DFT results

Within r2SCAN+U + SOC, F5 In1 Ti1 (Immm, no. 71) is found to have a undoped conductivity over relaxation time (900 K) of 0.00048 ×10¹⁸ per Ω m s. Within r²SCAN, Ag1 F6 Mg1 Rh1 (P-31c, no. 163) is found to have a mean on site force constant (Ag) of 57 N/m, a mean on site force constant (Mg) of 182 N/m, a mean on site force constant (Rh) of 594 N/m and a mean on site force constant (F) of 135 N/m. Holes in Ca1 Sn1 Zn1 (P63/mmc, no. 194) was studied in HSE06 + SOC, where its Seebeck coefficient at 600 K (doping 1e+18 per cm³) equals -55 μV/K, its Seebeck coefficient at 600 K (doping 1e+19 per cm³) equals -53 μV/K, its Seebeck coefficient at 600 K (doping 1e+20 per cm³) equals -33 μV/K and its Seebeck coefficient at 600 K (doping 1e+21 per cm³) equals 46 μV/K. Ca1 Sb1 Sr1 (I4/mmm, no. 139) was studied in r²SCAN, where its mean static permittivity equals 19.2, its mean polar phonon equals 18 meV and its mean phonon equals 14 meV. Within r2SCAN+rVV10 and r2SCAN, Ga2 Mg1 Se3 Te1 (P1, no. 1) (remark: signs depend on the cell's orientation) is found to have a piezoelectric stress coefficient (e21) of -0.01 C/m², a piezoelectric stress coefficient (e22) of -0.01 C/m², a piezoelectric stress coefficient (e23) of -0.01 C/m², a piezoelectric stress coefficient (e24) of 0.01 C/m², a piezoelectric stress coefficient (e25) of 0.11 C/m² and a piezoelectric stress coefficient (e26) of -0.02 C/m². C1 F1 K1 O3 Zn1 (P-6c2, no. 188) was studied in r²SCAN, where its refractive indices for light polarised (across c) equals 1.613 and its refractive indices for light polarised (along c) equals 1.487. Electrons in Ag5VO4F2 (Amm2) was studied in HSE06 + SOC, where its Seebeck coefficient at 300 K (doping 1e+18 per cm³) equals -534 μV/K, its Seebeck coefficient at 300 K (doping 1e+19 per cm³) equals -337 μV/K, its Seebeck coefficient at 300 K (doping 1e+20 per cm³) equals -152 μV/K and its Seebeck coefficient at 300 K (doping 1e+21 per cm³) equals -36 μV/K. Ag1 Al1 Hg2 S4 (I-42m, no. 121) was studied in r²SCAN, where its highest phonon frequency equals 446 cm-1, its highest longitudinal phonon frequency at gamma equals 446 cm-1, its mean phonon frequency equals 186 cm-1, its Debye temperature of the mean phonon frequency equals 357 K, its widest phonon gap equals 57 cm-1 and its zero point energy equals 34.6 meV/atom.